Relaxed structures from a DFT study of Be on Al's site at the Al core of the 30° Shockley partial in AlAs (F-43m)

They can include metastable forms and reference structures, such as a clean host or a free molecule. Learned potentials proposed many of the starting structures, and made any amorphous part.

The defect in the dipole's cell (Al287As288Be, charge -1), relaxed in r2SCAN:
576
Lattice="21.4726 -19.6914 0.9582 20.3661 19.6914 -0.876 0 0 16.0645" pbc="T T T"
As 12.51 9.411 -0.37
Al 14.843 10.232 -0.257
Al 28.777 10.241 -0.311
As 17.219 6.14 -0.202
As 24.191 6.135 -0.165
Al 19.541 6.953 -0.166
Al 26.498 6.961 -0.215
As 19.515 9.412 -0.184
As 26.469 9.411 -0.226
Al 21.836 10.23 -0.175
As 14.865 12.703 -0.241
Al 17.201 13.512 -0.161
Al 24.157 13.511 -0.169
As 21.952 2.857 -0.083
Al 17.285 3.682 -0.134
Al 24.255 3.68 -0.1
As 21.838 12.687 -0.143
As 17.254 15.975 -0.082
As 24.179 15.965 -0.09
Al 15.239 0.405 0.022
Al 22.092 0.401 0.034
Al 19.59 16.807 -0.049
As 12.996 -0.469 0.092
Al 26.899 -2.87 0.242
Al 13.016 -2.931 0.258
As 29.338 -6.96 0.395
Al 10.753 -6.305 0.446
As 31.686 -3.608 0.392
Al 31.664 -6.096 0.485
As 10.779 -3.901 0.453
As 8.408 -7.013 0.598
Al 6.123 -2.882 0.741
Al 34.036 -2.816 0.815
As 6.187 -0.424 0.974
As 41.202 -0.418 1.044
Al 3.935 0.424 0.988
Al 38.909 0.418 1.089
As 34.181 -0.364 1.177
As 4.236 2.877 1.224
Al 6.614 3.641 1.326
As 6.659 6.117 1.399
Al 34.534 3.756 1.468
As 34.584 6.201 1.509
As 32.225 3.024 1.639
Al 9.002 6.916 1.566
Al 11.343 10.254 1.616
As 11.444 2.803 1.677
As 13.708 6.131 1.713
Al 29.954 7.008 1.663
As 29.944 9.447 1.677
As 9.615 -0.634 1.82
Al 13.764 3.664 1.789
As 20.714 6.138 1.85
As 27.663 6.147 1.786
Al 16.035 6.951 1.792
Al 23.029 6.956 1.843
As 16.019 9.416 1.763
As 22.998 9.411 1.829
Al 18.347 10.23 1.82
Al 25.313 10.232 1.791
As 18.358 12.691 1.849
As 25.308 12.684 1.822
As 18.472 2.864 1.895
As 25.421 2.859 1.914
Al 20.782 3.681 1.913
Al 27.718 3.691 1.854
Al 20.684 13.512 1.872
Al 23.046 16.807 1.938
As 30.066 -0.434 1.97
Al 11.814 0.377 2.045
Al 18.646 0.41 2.042
Al 25.56 0.404 2.039
As 20.723 15.971 1.95
As 16.364 -0.42 2.06
As 23.261 -0.423 2.059
As 18.739 -16.815 2.195
Al 21.063 -15.987 2.168
As 21.137 -13.525 2.246
As 21.083 -3.692 2.183
Al 16.456 -2.877 2.189
Al 23.397 -2.879 2.193
Al 16.527 -12.684 2.303
Al 23.467 -12.711 2.263
As 16.532 -10.232 2.327
As 23.489 -10.248 2.287
Al 18.846 -9.418 2.283
Al 25.82 -9.445 2.341
As 18.825 -6.963 2.264
As 25.81 -6.98 2.307
Al 14.197 -6.175 2.326
Al 21.14 -6.149 2.252
As 14.17 -3.724 2.268
As 28.093 -3.698 2.287
Al 30.412 -2.841 2.325
Al 32.2 0.671 2.298
Al 11.908 -9.475 2.442
As 11.91 -7.048 2.449
Al 28.136 -6.159 2.378
Al 9.598 -3.035 2.418
As 30.494 -10.289 2.477
As 32.835 -6.953 2.522
Al 7.255 -6.187 2.627
Al 35.177 -6.163 2.721
As 7.264 -3.743 2.703
As 35.232 -3.697 2.799
Al 37.585 -2.886 2.898
As 2.769 -0.421 2.959
Al 7.557 0.315 2.966
Al 0.5 0.423 3.005
As 37.794 -0.429 3.096
Al 35.503 0.383 3.166
As 7.834 2.777 3.318
As 35.658 2.86 3.431
Al 33.435 7.011 3.538
Al 10.2 3.566 3.636
As 10.184 6.062 3.597
As 12.512 9.411 3.645
Al 31.141 3.834 3.685
As 31.107 6.262 3.671
Al 12.508 6.929 3.699
Al 28.783 10.253 3.703
As 14.967 2.859 3.831
As 17.219 6.142 3.815
Al 26.503 6.967 3.797
As 19.516 9.414 3.832
As 26.475 9.419 3.789
Al 14.845 10.227 3.762
Al 21.837 10.233 3.84
As 14.867 12.695 3.78
Al 24.161 13.518 3.843
As 21.954 2.859 3.935
As 28.891 2.864 3.85
Al 17.283 3.681 3.883
Al 24.258 3.682 3.914
As 24.195 6.139 3.852
Al 19.541 6.955 3.85
As 21.841 12.691 3.871
Al 17.201 13.508 3.861
As 17.253 15.969 3.947
As 24.194 15.972 3.915
Al 15.17 0.404 4.035
Al 28.998 0.391 4.017
Al 19.588 16.804 3.976
As 12.898 -0.441 4.099
As 19.803 -0.414 4.069
As 26.701 -0.423 4.081
Al 22.101 0.404 4.059
As 22.208 -16.81 4.168
Al 17.596 -15.987 4.22
Al 24.553 -15.99 4.193
As 17.613 -3.69 4.21
As 24.577 -3.7 4.224
Al 19.915 -2.87 4.183
As 17.668 -13.524 4.295
As 24.625 -13.526 4.272
Al 19.986 -12.703 4.263
As 20.002 -10.242 4.29
Al 15.377 -9.417 4.347
Al 22.324 -9.428 4.292
As 15.357 -6.968 4.335
As 22.308 -6.968 4.27
Al 24.632 -6.16 4.3
Al 17.663 -6.145 4.273
Al 12.986 -2.898 4.257
Al 26.895 -2.875 4.262
Al 26.972 -12.739 4.356
As 26.998 -10.264 4.361
As 13.071 -10.245 4.442
As 29.343 -6.959 4.407
Al 10.737 -6.217 4.447
As 10.725 -3.79 4.434
As 31.701 -3.595 4.395
Al 29.331 -9.442 4.462
Al 31.67 -6.091 4.496
As 8.412 -6.997 4.612
Al 6.144 -2.865 4.748
Al 34.08 -2.861 4.811
As 6.227 -0.412 4.92
Al 32.283 0.676 4.898
Al 3.962 0.416 4.963
As 41.204 -0.423 5.09
Al 38.925 0.417 5.135
As 34.42 -0.445 5.214
As 4.247 2.87 5.229
Al 6.638 3.606 5.327
As 6.667 6.095 5.404
Al 34.574 3.772 5.46
As 34.599 6.213 5.525
Al 9.006 6.907 5.575
Al 11.342 10.251 5.63
As 9.448 -0.561 5.681
As 11.439 2.796 5.701
As 32.288 3.006 5.666
As 13.707 6.129 5.729
Al 29.951 7.031 5.694
As 29.942 9.467 5.704
Al 13.749 3.659 5.808
Al 27.717 3.697 5.838
As 27.664 6.154 5.8
Al 16.033 6.95 5.809
As 16.02 9.415 5.783
As 22.999 9.413 5.844
Al 18.349 10.229 5.838
Al 25.314 10.238 5.805
As 25.309 12.688 5.835
As 18.467 2.866 5.913
As 25.422 2.862 5.93
Al 20.779 3.681 5.93
As 20.714 6.138 5.866
Al 23.028 6.957 5.858
As 18.363 12.69 5.868
Al 20.689 13.513 5.888
Al 23.061 16.81 5.946
As 30.3 -0.358 6.028
As 20.735 15.972 5.968
As 16.327 -0.412 6.069
As 23.257 -0.421 6.092
Al 11.632 0.337 6.062
Al 18.62 0.41 6.056
Al 25.553 0.407 6.072
As 18.742 -16.813 6.211
Al 21.065 -15.984 6.186
As 21.083 -3.689 6.207
Al 16.432 -2.868 6.204
Al 23.397 -2.877 6.214
As 21.141 -13.522 6.263
Al 16.541 -12.674 6.318
Al 23.469 -12.705 6.28
As 16.537 -10.224 6.348
As 23.494 -10.242 6.303
Al 18.851 -9.413 6.303
As 18.825 -6.957 6.287
As 25.823 -6.969 6.321
Al 14.183 -6.147 6.341
Al 21.141 -6.146 6.272
As 14.139 -3.697 6.279
As 28.125 -3.674 6.296
Al 30.448 -2.803 6.33
Al 25.827 -9.437 6.354
Al 28.151 -6.144 6.39
Al 9.551 -2.862 6.417
As 30.495 -10.295 6.49
Al 11.899 -9.435 6.455
As 11.887 -6.998 6.454
As 32.834 -6.955 6.536
Al 7.255 -6.171 6.639
Al 35.18 -6.177 6.745
As 7.264 -3.734 6.715
As 35.233 -3.713 6.828
Al 37.586 -2.89 6.926
As 2.803 -0.418 6.961
Al 7.585 0.314 6.969
Al 0.529 0.42 7.028
As 37.802 -0.431 7.151
Al 35.54 0.448 7.199
As 7.823 2.785 7.348
As 35.681 2.897 7.445
Al 33.437 7.024 7.547
Al 10.186 3.572 7.643
As 10.182 6.068 7.614
Al 31.121 3.79 7.662
As 31.122 6.227 7.681
Al 12.507 6.931 7.713
As 12.513 9.414 7.661
Al 28.779 10.264 7.725
As 14.958 2.86 7.848
As 17.216 6.141 7.832
Al 26.499 6.969 7.811
As 19.516 9.414 7.849
As 26.473 9.421 7.804
Al 14.846 10.228 7.782
As 14.87 12.697 7.807
As 28.867 2.894 7.863
Al 17.273 3.68 7.9
Al 24.255 3.684 7.928
As 24.192 6.14 7.868
Al 19.538 6.954 7.866
Al 21.837 10.234 7.855
As 21.844 12.691 7.887
Al 17.206 13.508 7.88
Al 24.163 13.52 7.856
As 24.197 15.974 7.932
Al 15.121 0.402 8.048
Al 29.054 0.449 7.986
As 21.95 2.859 7.951
As 17.263 15.971 7.97
Al 19.602 16.804 7.996
As 12.843 -0.424 8.108
As 19.776 -0.412 8.089
As 26.765 -0.415 8.083
Al 22.082 0.404 8.081
As 22.216 -16.81 8.182
Al 17.627 -15.976 8.242
Al 24.561 -15.992 8.197
As 17.593 -3.683 8.226
As 24.594 -3.692 8.238
Al 19.901 -2.868 8.2
As 17.679 -13.517 8.312
As 24.629 -13.527 8.284
Al 19.997 -12.698 8.281
As 20.011 -10.238 8.306
Al 22.332 -9.424 8.309
As 22.318 -6.964 8.285
Al 24.642 -6.154 8.314
Al 17.652 -6.138 8.291
Al 12.95 -2.874 8.277
Al 26.917 -2.872 8.271
Al 26.976 -12.742 8.356
As 26.999 -10.265 8.371
Al 15.37 -9.406 8.362
As 15.341 -6.955 8.351
As 29.34 -6.962 8.423
As 10.679 -3.736 8.43
As 31.685 -3.611 8.412
As 13.057 -10.222 8.457
Al 29.331 -9.447 8.475
Al 10.717 -6.165 8.458
Al 31.667 -6.107 8.515
As 8.407 -6.988 8.628
Al 6.147 -2.865 8.755
Al 34.048 -2.894 8.825
As 6.238 -0.409 8.923
Al 3.977 0.419 8.973
As 41.232 -0.423 9.123
As 34.324 -0.429 9.159
Al 38.945 0.417 9.177
As 4.244 2.876 9.243
Al 6.623 3.642 9.326
As 6.662 6.12 9.418
Al 34.602 3.774 9.483
As 34.595 6.212 9.534
Al 32.262 0.666 9.609
Al 9.006 6.914 9.589
Al 11.344 10.252 9.648
As 11.432 2.807 9.715
As 32.274 3.045 9.691
As 13.705 6.132 9.746
Al 29.961 7.011 9.708
As 29.944 9.456 9.716
Al 13.742 3.664 9.823
As 27.664 6.16 9.816
Al 16.032 6.95 9.826
As 16.021 9.415 9.802
Al 25.309 10.236 9.821
As 9.459 -0.544 9.903
As 18.456 2.862 9.929
As 25.42 2.862 9.942
Al 20.77 3.678 9.945
Al 27.707 3.708 9.872
As 20.708 6.135 9.882
Al 23.022 6.956 9.874
As 22.995 9.411 9.86
Al 18.35 10.23 9.855
As 18.367 12.692 9.887
As 25.304 12.686 9.851
Al 20.694 13.514 9.905
As 20.747 15.974 9.99
Al 23.076 16.812 9.966
As 16.272 -0.41 10.097
As 23.284 -0.419 10.092
As 30.184 -0.405 10.088
Al 11.633 0.358 10.11
Al 18.58 0.406 10.074
Al 25.589 0.409 10.079
As 18.754 -16.813 10.237
Al 21.079 -15.986 10.205
As 21.089 -3.688 10.214
Al 16.409 -2.864 10.223
Al 23.405 -2.876 10.226
As 21.146 -13.525 10.282
Al 16.542 -12.677 10.332
Al 23.475 -12.709 10.296
As 23.497 -10.245 10.32
Al 18.852 -9.414 10.315
As 18.829 -6.959 10.294
As 25.821 -6.971 10.336
Al 21.144 -6.146 10.284
As 14.108 -3.685 10.301
As 28.117 -3.681 10.319
As 16.537 -10.227 10.356
Al 25.828 -9.439 10.367
Al 28.149 -6.152 10.408
Al 14.166 -6.137 10.361
Al 30.453 -2.866 10.377
As 30.496 -10.29 10.508
Al 11.886 -9.404 10.475
As 11.857 -6.953 10.48
Al 9.538 -2.859 10.456
As 32.834 -6.953 10.557
Al 7.248 -6.175 10.653
As 7.259 -3.741 10.727
Al 35.174 -6.159 10.764
As 35.215 -3.687 10.855
Al 37.575 -2.888 10.938
Al 7.532 0.379 10.942
As 2.856 -0.415 11
Al 0.562 0.415 11.062
As 37.732 -0.423 11.15
Al 35.451 0.448 11.257
As 7.796 2.828 11.356
As 35.668 2.898 11.477
Al 10.17 3.574 11.646
As 10.179 6.069 11.634
Al 33.436 7.01 11.563
As 31.122 6.211 11.701
Al 12.505 6.929 11.731
As 12.512 9.412 11.68
Al 28.781 10.26 11.736
Al 31.114 3.773 11.766
As 17.212 6.134 11.849
Al 26.497 6.973 11.829
As 26.472 9.424 11.819
Al 14.843 10.233 11.797
As 14.865 12.705 11.821
As 14.946 2.852 11.866
As 28.853 2.888 11.884
Al 17.268 3.672 11.919
Al 24.25 3.685 11.942
As 24.191 6.14 11.881
Al 19.535 6.95 11.883
As 19.516 9.41 11.865
Al 21.837 10.232 11.872
As 21.847 12.691 11.905
Al 17.202 13.513 11.894
Al 24.167 13.517 11.876
As 21.948 2.858 11.961
As 17.253 15.976 11.983
As 24.209 15.976 11.957
Al 19.593 16.805 12.007
As 19.79 -0.418 12.075
As 26.759 -0.417 12.111
Al 15.082 0.397 12.101
Al 22.089 0.402 12.073
Al 29.048 0.45 12.121
As 22.223 -16.813 12.205
Al 24.565 -15.994 12.215
As 17.6 -3.692 12.225
Al 19.906 -2.873 12.206
As 12.77 -0.425 12.199
Al 17.619 -15.979 12.261
As 17.673 -13.52 12.329
As 24.631 -13.53 12.305
Al 19.993 -12.701 12.296
As 20.008 -10.241 12.32
Al 22.331 -9.426 12.324
As 15.348 -6.968 12.35
As 22.316 -6.965 12.3
Al 24.641 -6.156 12.331
Al 17.656 -6.146 12.298
As 24.592 -3.694 12.254
Al 12.943 -2.874 12.319
Al 26.914 -2.872 12.3
Al 26.972 -12.729 12.372
As 26.996 -10.257 12.389
As 13.061 -10.24 12.448
Al 15.372 -9.418 12.371
As 29.338 -6.961 12.442
As 31.684 -3.616 12.448
Al 29.33 -9.443 12.493
Al 10.696 -6.13 12.508
Al 31.665 -6.106 12.536
As 10.64 -3.668 12.514
As 8.4 -6.988 12.645
Al 6.169 -2.89 12.774
Al 34.028 -2.81 12.849
As 6.355 -0.429 12.958
Al 4.055 0.411 13.015
As 41.195 -0.42 13.12
As 34.119 -0.344 13.167
Al 38.897 0.415 13.181
As 4.253 2.873 13.265
Al 6.612 3.672 13.344
As 6.659 6.14 13.437
Al 34.53 3.751 13.511
As 34.581 6.195 13.551
Al 9.005 6.922 13.607
Be 32.23 0.687 13.666
As 11.391 2.777 13.741
As 32.264 2.88 13.703
Al 29.955 7.012 13.722
As 29.942 9.452 13.725
Al 11.345 10.256 13.664
Al 13.731 3.639 13.843
As 13.693 6.112 13.765
As 27.658 6.16 13.829
Al 16.024 6.94 13.841
As 16.016 9.407 13.813
Al 25.309 10.227 13.84
As 18.468 2.861 13.941
Al 27.693 3.708 13.893
As 20.712 6.135 13.897
Al 23.026 6.953 13.89
As 22.995 9.408 13.877
Al 18.346 10.225 13.869
As 18.363 12.688 13.898
As 25.299 12.677 13.874
Al 20.69 13.512 13.919
As 25.406 2.859 13.955
Al 20.78 3.678 13.96
As 20.739 15.972 13.998
Al 23.066 16.811 13.981
As 16.345 -0.423 14.075
As 23.249 -0.426 14.097
As 30.33 -0.338 14.1
Al 18.632 0.406 14.07
Al 25.543 0.403 14.084
Al 21.07 -15.988 14.221
As 21.082 -3.694 14.226
Al 16.439 -2.878 14.229
Al 23.396 -2.881 14.239
As 18.743 -16.816 14.254
As 21.141 -13.526 14.297
Al 16.527 -12.689 14.35
Al 23.471 -12.708 14.312
As 23.495 -10.244 14.336
Al 18.846 -9.421 14.33
As 18.824 -6.965 14.307
Al 21.139 -6.151 14.298
As 14.147 -3.718 14.295
As 28.128 -3.667 14.339
Al 11.644 0.361 14.269
As 16.53 -10.237 14.37
Al 25.827 -9.436 14.388
As 25.824 -6.967 14.355
Al 14.187 -6.168 14.366
Al 28.152 -6.139 14.428
Al 30.451 -2.793 14.391
As 30.496 -10.285 14.525
Al 11.899 -9.453 14.47
As 11.889 -7.016 14.456
As 32.833 -6.952 14.574
Al 9.549 -3.003 14.646
Al 7.245 -6.202 14.679
Al 35.168 -6.14 14.773
As 7.236 -3.763 14.772
As 35.202 -3.665 14.859
Al 37.56 -2.873 14.95
As 2.84 -0.415 14.99
Al 0.548 0.417 15.045
Al 7.358 0.408 15.073
As 37.675 -0.408 15.153
Al 35.363 0.449 15.226
As 9.55 -0.613 15.309
As 7.776 2.843 15.372
As 35.645 2.894 15.491
Al 33.427 7 15.58
Al 10.167 3.583 15.683
Al 31.11 3.758 15.693
As 10.173 6.073 15.651
As 31.113 6.203 15.703
Al 12.504 6.929 15.748
As 14.97 2.853 15.877
As 28.843 2.885 15.89
Al 28.999 0.435 16.005
As 19.794 -0.417 16.101
As 26.712 -0.419 16.097
As 22.22 -16.813 16.217
Al 24.562 -15.994 16.236
As 17.608 -3.695 16.245
Al 19.912 -2.873 16.224
Al 17.595 -15.983 16.274
As 17.665 -13.522 16.345
As 24.628 -13.53 16.319
Al 19.985 -12.703 16.311
As 20.003 -10.243 16.336
Al 22.325 -9.429 16.339
As 22.31 -6.968 16.315
Al 17.66 -6.15 16.316
Al 24.634 -6.159 16.347
As 24.581 -3.699 16.268
Al 26.971 -12.735 16.401
As 26.996 -10.261 16.41
Al 15.371 -9.427 16.389
As 15.352 -6.976 16.37
As 13.06 -10.25 16.469
Al 29.329 -9.442 16.51
